Calculated properties

When neutral C_i in TiHf4NbC6 (P3m1, #156) (48-site supercell) is calculated with hybrid DFT (HSE06), the DOS within ~0.4 eV of EF is 0.160 states/eV per atom. When ordered Hf0.8Zr0.2C (I4/mmm, #139) is calculated with HSEsol, the DOS within ~0.4 eV of EF is 0.095 states/eV per atom. When a neutral Co vacancy (12-fold site) in Co6ZrSi4 (P-6m2) (33-atom cell) is calculated with TASK, the DOS within ~0.4 eV of EF is 0.580 states/eV per atom. When La3Al2I2 (P-1, #2) is calculated with DFT (r2SCAN), the DOS within ~0.4 eV of EF is 0.603 states/eV per atom. We ran hybrid DFT (HSE06) on Ta5MoN6 (P-6) and found that its DOS within ~0.4 eV of EF is 0.217 states/eV per atom. When BaSrZnAl (R3m) is calculated with r²SCAN+SOC, the DOS within ~0.4 eV of EF is 0.889 states/eV per atom. We ran DFT (PBEsol) on W_Zr (site 1 of 3) in ordered Zr0.625Ti0.375N (P4/mmm, #123) (dopant: W, 10%) and found that its DOS within ~0.4 eV of EF is 0.395 states/eV per atom. When neutral C_Si (site 2 of 6) in SnSi6C (P3m1, #156) (32-site supercell) is calculated with WC (remark: doubtful: the k-mesh, or the interpolation on it, may be too coarse), the DOS within ~0.4 eV of EF is 0.177 states/eV per atom. We ran HISS on a neutral Co-on-Zr antisite in ScZrCoSi2 (C2/m) (30-atom cell) and found that its DOS within ~0.4 eV of EF is 0.295 states/eV per atom, its degree of spin polarisation around EF is 11.41 %, its total spin magnetic moment of the cell is 8.421 μB and its maximum local spin moment is 2.003 μB. We ran HSE12s on TiTaC2 (P4mm, #99) and found that its DOS within ~0.4 eV of EF is 0.215 states/eV per atom. We ran WC on neutral Al_Ag (next to 6 Ag, 1 Al and 7 Mg) in Mg5Ag6Al (C2/m, #12) (24-site supercell) and found that its DOS within ~0.4 eV of EF is 0.280 states/eV per atom. When neutral Pd_Ta in TaPd9Ga2 (P4/mmm, #123) (48-site supercell) is calculated with r²SCAN+SOC (remark: doubtful: the cells may differ in a second way, such as a distortion that only some of them made, so their differences needn't come from the stated change), the DOS within ~0.4 eV of EF is 0.572 states/eV per atom. When Ca_K in K2HfTaO6 (Fm-3m, #225) (1 out of 8) is calculated with DFT (r2SCAN), the DOS within ~0.4 eV of EF is 0.415 states/eV per atom. When C15 LuRh2 (Fd-3m) is calculated with r²SCAN+SOC, the DOS within ~0.4 eV of EF is 0.679 states/eV per atom. When C_O in corundum-type Ti2O3 (R-3c, #167) (1 out of 24) is calculated with vdW-DF3-opt2 (remark: doubtful: the average over energy may be far from the value at the Fermi level itself, and can even change the other way), the DOS within ~0.4 eV of EF is 0.453 states/eV per atom. When a neutral Ge-on-Ir antisite (site 1 of 3) in Sr2Ir4InGe3 (P-4m2) (30-atom cell) is calculated with DFT (PBEsol), the DOS within ~0.4 eV of EF is 0.480 states/eV per atom.